DFT results

Hg3Mg2S6Se4Zn5 (C2) was studied in PBEsol, where its electron band mass equals 0.11 m₀.
Fe2O6Sr (P-31m) was studied in PBEsol, where its magnetization M equals 0.67 μ_B/atom.